gas-phase dissociative ionization e⁻ + GaH3(NMe3) → GaH3⁺ (as loosely held pieces) + NMe3 + 2 e⁻ by B2GP-PLYP-D3(BJ)//ωB97X-D3(BJ) (remark: not checked against measurements) → thermochemical threshold at 0 K 11.27 eV
dissociative ionization of gaseous HfCl4(OH2) by electron impact to give HfCl4 + H2O⁺ + 2 e⁻ by r2SCAN-D4//ωB97X-D3(BJ) (remark: not checked against measurements) → thermochemical threshold at 0 K 12.97 eV
gas-phase dissociative ionization e⁻ + ReO2Me → Re(O)Me⁺ + O + 2 e⁻ by B2GP-PLYP-D3(BJ)//ωB97X-D3(BJ) (remark: not checked against measurements; a ground state's spin is unsure) → thermochemical threshold at 0 K 15.54 eV
gas-phase dipolar dissociation e⁻ + Te(CF3)Cl → TeCl⁻ + CF3⁺ + e⁻ by PBE0-D3(BJ)//ωB97X-D3(BJ) (remark: not checked against measurements) → thermochemical threshold at 0 K 8.80 eV